Calculated properties

DFT-PBEsol gives Ag diffusion along the Σ5 (210)[001] symmetric tilt grain boundary in fcc Rh (remark: the same calculation in r2SCAN missed its lab check) an E<sub>m</sub>(Ag_Rh–V_Rh) along [001] of 1.72 eV, an E<sub>m</sub>(Ag_Rh–V_Rh) along [1-20] of 1.93 eV, a migration energy of the Ag interstitial or interstitialcy along [001] of 1.59 eV and a migration energy of the Ag interstitial or interstitialcy along [1-20] of 2.13 eV.